According to G0W0@ωB97X-D3(BJ)//ωB97X-D3(BJ), gaseous MoF5(hmds) (name: (bis(trimethylsilyl)amido)pentafluoromolybdenum) (remark: not checked against measurements) has a binding energy of occupied level 19 (counted from the highest, with levels of like energy grouped) of 14.8 eV, a binding energy of occupied level 20 (counted from the highest, with levels of like energy grouped) of 15.1 eV, a binding energy of occupied level 21 (counted from the highest, with levels of like energy grouped) of 15.1 eV, a binding energy of occupied level 22 (counted from the highest, with levels of like energy grouped) of 15.4 eV, a binding energy of occupied level 23 (counted from the highest, with levels of like energy grouped) of 15.7 eV and a binding energy of occupied level 24 (counted from the highest, with levels of like energy grouped) of 16.0 eV.
According to G0W0@ωB97X-D3(BJ)//ωB97X-D3(BJ), gaseous Rh(acac)3 (name: tris(acetylacetonato)rhodium) (remark: not checked against measurements) has a binding energy of occupied level 19 (counted from the highest, with levels of like energy grouped) of 16.3 eV, a binding energy of occupied level 20 (counted from the highest, with levels of like energy grouped) of 17.2 eV, a binding energy of occupied level 21 (counted from the highest, with levels of like energy grouped) of 17.9 eV, a binding energy of occupied level 22 (counted from the highest, with levels of like energy grouped) of 19.0 eV, a binding energy of occupied level 23 (counted from the highest, with levels of like energy grouped) of 22.3 eV and a binding energy of occupied level 24 (counted from the highest, with levels of like energy grouped) of 23.7 eV.
According to G0W0@ωB97X-D3(BJ)//ωB97X-D3(BJ), gaseous Pt(MeCp)Me2 (name: dimethyl(methylcyclopentadienyl)platinum) (remark: not checked against measurements) has a binding energy of occupied level 19 (counted from the highest, with levels of like energy grouped) of 15.0 eV, a binding energy of occupied level 20 (counted from the highest, with levels of like energy grouped) of 17.2 eV, a binding energy of occupied level 21 (counted from the highest, with levels of like energy grouped) of 18.1 eV, a binding energy of occupied level 22 (counted from the highest, with levels of like energy grouped) of 18.5 eV, a binding energy of occupied level 23 (counted from the highest, with levels of like energy grouped) of 20.8 eV and a binding energy of occupied level 24 (counted from the highest, with levels of like energy grouped) of 21.3 eV.
At the G0W0@ωB97X-D3(BJ)//ωB97X-D3(BJ) level, gaseous Ge(hmds) (name: (bis(trimethylsilyl)amido)germanium) (remark: not checked against measurements) shows a binding energy of occupied level 19 (counted from the highest, with levels of like energy grouped) of 22.6 eV, a binding energy of occupied level 20 (counted from the highest, with levels of like energy grouped) of 22.9 eV and a binding energy of occupied level 21 (counted from the highest, with levels of like energy grouped) of 24.9 eV.
At the G0W0@ωB97X-D3(BJ)//ωB97X-D3(BJ) level, gaseous MoO2(NEt2) (name: (diethylamido)dioxomolybdenum) (remark: not checked against measurements) shows a binding energy of occupied level 19 (counted from the highest, with levels of like energy grouped) of 21.3 eV, a binding energy of occupied level 20 (counted from the highest, with levels of like energy grouped) of 23.5 eV, a binding energy of occupied level 21 (counted from the highest, with levels of like energy grouped) of 25.1 eV, a binding energy of occupied level 22 (counted from the highest, with levels of like energy grouped) of 26.9 eV, a binding energy of occupied level 23 (counted from the highest, with levels of like energy grouped) of 27.5 eV and a binding energy of occupied level 24 (counted from the highest, with levels of like energy grouped) of 28.3 eV.
According to G0W0@ωB97X-D3(BJ)//ωB97X-D3(BJ), gaseous Ru(iPrCp)2 (name: bis(isopropylcyclopentadienyl)ruthenium) (remark: not checked against measurements) has a binding energy of occupied level 19 (counted from the highest, with levels of like energy grouped) of 22.2 eV, a binding energy of occupied level 20 (counted from the highest, with levels of like energy grouped) of 25.0 eV and a binding energy of occupied level 21 (counted from the highest, with levels of like energy grouped) of 26.7 eV.
According to G0W0@ωB97X-D3(BJ)//ωB97X-D3(BJ), gaseous Fe(CO)(NO)2 (name: carbonyldinitrosyliron) (remark: not checked against measurements; spin-contaminated) has a binding energy of occupied level 19 (counted from the highest, with levels of like energy grouped) of 17.7 eV, a binding energy of occupied level 20 (counted from the highest, with levels of like energy grouped) of 20.0 eV, a binding energy of occupied level 21 (counted from the highest, with levels of like energy grouped) of 20.6 eV, a binding energy of occupied level 22 (counted from the highest, with levels of like energy grouped) of 21.2 eV, a binding energy of occupied level 23 (counted from the highest, with levels of like energy grouped) of 22.3 eV and a binding energy of occupied level 24 (counted from the highest, with levels of like energy grouped) of 22.9 eV.
According to G0W0@ωB97X-D3(BJ)//ωB97X-D3(BJ), gaseous Si(CH2SiMe3)(OMe)3 (name: trimethoxy(trimethylsilylmethyl)silane) has a binding energy of occupied level 19 (counted from the highest, with levels of like energy grouped) of 16.5 eV and a binding energy of occupied level 20 (counted from the highest, with levels of like energy grouped) of 17.8 eV.
At the G0W0@ωB97X-D3(BJ)//ωB97X-D3(BJ) level, gaseous W(tBu)Cl5 (name: (tert-butyl)pentachlorotungsten) (remark: not checked against measurements) shows a binding energy of occupied level 19 (counted from the highest, with levels of like energy grouped) of 18.6 eV, a binding energy of occupied level 20 (counted from the highest, with levels of like energy grouped) of 22.8 eV, a binding energy of occupied level 21 (counted from the highest, with levels of like energy grouped) of 24.3 eV, a binding energy of occupied level 22 (counted from the highest, with levels of like energy grouped) of 24.9 eV, a binding energy of occupied level 23 (counted from the highest, with levels of like energy grouped) of 25.0 eV and a binding energy of occupied level 24 (counted from the highest, with levels of like energy grouped) of 25.5 eV.
At the G0W0@ωB97X-D3(BJ)//ωB97X-D3(BJ) level, gaseous Co(MeCp)(C4H6) (name: (butadiene)(methylcyclopentadienyl)cobalt) (remark: not checked against measurements) shows a binding energy of occupied level 19 (counted from the highest, with levels of like energy grouped) of 20.2 eV, a binding energy of occupied level 20 (counted from the highest, with levels of like energy grouped) of 21.4 eV, a binding energy of occupied level 21 (counted from the highest, with levels of like energy grouped) of 22.4 eV, a binding energy of occupied level 22 (counted from the highest, with levels of like energy grouped) of 23.9 eV, a binding energy of occupied level 23 (counted from the highest, with levels of like energy grouped) of 25.4 eV and a binding energy of occupied level 24 (counted from the highest, with levels of like energy grouped) of 27.1 eV.
At the G0W0@ωB97X-D3(BJ)//ωB97X-D3(BJ) level, gaseous W(CO)5(PMe3) (name: pentacarbonyl(trimethylphosphine)tungsten) (remark: not checked against measurements) shows a binding energy of occupied level 19 (counted from the highest, with levels of like energy grouped) of 18.4 eV, a binding energy of occupied level 20 (counted from the highest, with levels of like energy grouped) of 18.9 eV, a binding energy of occupied level 21 (counted from the highest, with levels of like energy grouped) of 23.1 eV, a binding energy of occupied level 22 (counted from the highest, with levels of like energy grouped) of 25.0 eV and a binding energy of occupied level 23 (counted from the highest, with levels of like energy grouped) of 34.0 eV.
At the G0W0@ωB97X-D3(BJ)//ωB97X-D3(BJ) level, gaseous MoCl3(OtBu) (name: (tert-butoxo)trichloromolybdenum) (remark: not checked against measurements) shows a binding energy of occupied level 19 (counted from the highest, with levels of like energy grouped) of 16.9 eV, a binding energy of occupied level 20 (counted from the highest, with levels of like energy grouped) of 19.2 eV, a binding energy of occupied level 21 (counted from the highest, with levels of like energy grouped) of 23.2 eV, a binding energy of occupied level 22 (counted from the highest, with levels of like energy grouped) of 24.4 eV, a binding energy of occupied level 23 (counted from the highest, with levels of like energy grouped) of 24.8 eV and a binding energy of occupied level 24 (counted from the highest, with levels of like energy grouped) of 25.6 eV.
At the G0W0@ωB97X-D3(BJ)//ωB97X-D3(BJ) level, gaseous Ta(NEt2)2 (name: bis(diethylamido)tantalum) (remark: not checked against measurements) shows a binding energy of occupied level 19 (counted from the highest, with levels of like energy grouped) of 20.8 eV, a binding energy of occupied level 20 (counted from the highest, with levels of like energy grouped) of 22.8 eV, a binding energy of occupied level 21 (counted from the highest, with levels of like energy grouped) of 24.3 eV and a binding energy of occupied level 22 (counted from the highest, with levels of like energy grouped) of 27.3 eV.
According to G0W0@ωB97X-D3(BJ)//ωB97X-D3(BJ), gaseous Hthd (name: 2,2,6,6-tetramethyl-3,5-heptanedione (enol)) (remark: not checked against measurements) has a binding energy of occupied level 19 (counted from the highest, with levels of like energy grouped) of 21.1 eV, a binding energy of occupied level 20 (counted from the highest, with levels of like energy grouped) of 22.5 eV, a binding energy of occupied level 21 (counted from the highest, with levels of like energy grouped) of 23.9 eV, a binding energy of occupied level 22 (counted from the highest, with levels of like energy grouped) of 26.0 eV, a binding energy of occupied level 23 (counted from the highest, with levels of like energy grouped) of 31.4 eV and a binding energy of occupied level 24 (counted from the highest, with levels of like energy grouped) of 32.7 eV.
According to G0W0@ωB97X-D3(BJ)//ωB97X-D3(BJ), gaseous Mo(CF3)Cl5 (name: pentachloro(trifluoromethyl)molybdenum) (remark: not checked against measurements) has a binding energy of occupied level 19 (counted from the highest, with levels of like energy grouped) of 23.7 eV, a binding energy of occupied level 20 (counted from the highest, with levels of like energy grouped) of 24.5 eV, a binding energy of occupied level 21 (counted from the highest, with levels of like energy grouped) of 25.0 eV, a binding energy of occupied level 22 (counted from the highest, with levels of like energy grouped) of 25.5 eV, a binding energy of occupied level 23 (counted from the highest, with levels of like energy grouped) of 26.1 eV and a binding energy of occupied level 24 (counted from the highest, with levels of like energy grouped) of 38.5 eV.
At the G0W0@ωB97X-D3(BJ)//ωB97X-D3(BJ) level, gaseous NiMe2(cod) (name: (1,5-cyclooctadiene)dimethylnickel) (remark: not checked against measurements) shows a binding energy of occupied level 19 (counted from the highest, with levels of like energy grouped) of 15.3 eV, a binding energy of occupied level 20 (counted from the highest, with levels of like energy grouped) of 15.9 eV, a binding energy of occupied level 21 (counted from the highest, with levels of like energy grouped) of 16.8 eV, a binding energy of occupied level 22 (counted from the highest, with levels of like energy grouped) of 17.8 eV, a binding energy of occupied level 23 (counted from the highest, with levels of like energy grouped) of 18.5 eV and a binding energy of occupied level 24 (counted from the highest, with levels of like energy grouped) of 20.1 eV.
According to G0W0@ωB97X-D3(BJ)//ωB97X-D3(BJ), gaseous C6F5 (name: pentafluorophenyl radical) (remark: not checked against measurements) has a binding energy of occupied level 19 (counted from the highest, with levels of like energy grouped) of 25.3 eV, a binding energy of occupied level 20 (counted from the highest, with levels of like energy grouped) of 28.5 eV and a binding energy of occupied level 21 (counted from the highest, with levels of like energy grouped) of 39.2 eV.
According to G0W0@ωB97X-D3(BJ)//ωB97X-D3(BJ), gaseous Rh(C5Me5)(CO)2 (name: dicarbonyl(pentamethylcyclopentadienyl)rhodium) (remark: not checked against measurements) has a binding energy of occupied level 19 (counted from the highest, with levels of like energy grouped) of 15.6 eV, a binding energy of occupied level 20 (counted from the highest, with levels of like energy grouped) of 15.8 eV, a binding energy of occupied level 21 (counted from the highest, with levels of like energy grouped) of 17.1 eV, a binding energy of occupied level 22 (counted from the highest, with levels of like energy grouped) of 18.2 eV, a binding energy of occupied level 23 (counted from the highest, with levels of like energy grouped) of 18.4 eV and a binding energy of occupied level 24 (counted from the highest, with levels of like energy grouped) of 20.3 eV.
At the G0W0@ωB97X-D3(BJ)//ωB97X-D3(BJ) level, gaseous WCl5(C2H4) (name: pentachloro(ethylene)tungsten) (remark: not checked against measurements) shows a binding energy of occupied level 19 (counted from the highest, with levels of like energy grouped) of 25.0 eV, a binding energy of occupied level 20 (counted from the highest, with levels of like energy grouped) of 25.6 eV and a binding energy of occupied level 21 (counted from the highest, with levels of like energy grouped) of 25.9 eV.
At the G0W0@ωB97X-D3(BJ)//ωB97X-D3(BJ) level, gaseous Ru(PF3)4 (name: tetrakis(trifluorophosphine)ruthenium) (remark: not checked against measurements) shows a binding energy of occupied level 19 (counted from the highest, with levels of like energy grouped) of 23.0 eV, a binding energy of occupied level 20 (counted from the highest, with levels of like energy grouped) of 38.5 eV and a binding energy of occupied level 21 (counted from the highest, with levels of like energy grouped) of 40.0 eV.
At the G0W0@ωB97X-D3(BJ)//ωB97X-D3(BJ) level, gaseous PO(OMe)2 (name: dimethoxooxophosphorus) (remark: not checked against measurements) shows a binding energy of occupied level 19 (counted from the highest, with levels of like energy grouped) of 24.1 eV, a binding energy of occupied level 20 (counted from the highest, with levels of like energy grouped) of 30.0 eV, a binding energy of occupied level 21 (counted from the highest, with levels of like energy grouped) of 32.1 eV and a binding energy of occupied level 22 (counted from the highest, with levels of like energy grouped) of 33.3 eV.
According to G0W0@ωB97X-D3(BJ)//ωB97X-D3(BJ), gaseous MoO2Cl2(NMe3) (name: dichlorodioxo(trimethylamine)molybdenum) (remark: not checked against measurements) has a binding energy of occupied level 19 (counted from the highest, with levels of like energy grouped) of 24.3 eV, a binding energy of occupied level 20 (counted from the highest, with levels of like energy grouped) of 28.3 eV and a binding energy of occupied level 21 (counted from the highest, with levels of like energy grouped) of 30.0 eV.
At the G0W0@ωB97X-D3(BJ)//ωB97X-D3(BJ) level, gaseous TaCl4(NSi2H6) (name: tetrachloro(disilylamido)tantalum) (remark: not checked against measurements) shows a binding energy of occupied level 19 (counted from the highest, with levels of like energy grouped) of 25.2 eV and a binding energy of occupied level 20 (counted from the highest, with levels of like energy grouped) of 26.2 eV.
According to G0W0@ωB97X-D3(BJ)//ωB97X-D3(BJ), gaseous NbCl4(OSiMe3) (name: tetrachloro(trimethylsiloxo)niobium) (remark: not checked against measurements) has a binding energy of occupied level 19 (counted from the highest, with levels of like energy grouped) of 24.4 eV, a binding energy of occupied level 20 (counted from the highest, with levels of like energy grouped) of 25.0 eV and a binding energy of occupied level 21 (counted from the highest, with levels of like energy grouped) of 30.4 eV.